Calculated properties

Crystal & Case & Theory & Remark & Result \\
\hline
(0001)-oriented AlN with three-quarters of a monolayer of fluorine atoms, referenced to the topmost aluminum layer & C atom (bonded to 3 H, and to Al of the surface) of intact adsorbed InMe3, surface coverage 1.00 nm⁻² & HSE06 ΔSCF on r2SCAN+rVV10 geometries & not checked against measurements; the slab has an unscreened polarization field; partly dissociated, with a bond stretched by over 18%; at best metastable, as a reacted form is lower; a bond of the surface opens & ΔBE(C 1s) vs. C bonded to 3 H and In in InMe3(g) 0.08 eV \\
sapphire (Al$_{2}$O$_{3}$) & carbon–yttrium defect pair (C$_\text{Al}$–Y$_\text{Al}$), charge state +1 & r2SCAN & such values missed their lab check & initial-state O 1s core-level binding-energy shift relative to the perfect crystal (single atom 2.9 Å from the defect center, lower value of the 2 inequivalent sites at that distance) -0.07 eV; initial-state O 1s core-level binding energy shift relative to the pristine crystal for an atom 2.9 Å from the defect center (higher value of 2 inequivalent site types at that distance) 0.25 eV; ΔE$_{B}$(O 1s) w.r.t. perfect bulk (initial-state approx., 1 atom, 3.1 Å from defect center) 0.52 eV; ΔE$_{B}$(O 1s) w.r.t. perfect bulk (initial-state approx., 1 atom, 3.2 Å from defect center) -1.04 eV; ΔE$_{B}$(O 1s) w.r.t. perfect bulk (initial-state approx., 1 atom, 3.5 Å from defect center) 0.01 eV; ΔE$_{B}$(O 1s) w.r.t. perfect bulk (initial-state approx., 1 atom, 3.6 Å from defect center) 0.55 eV \\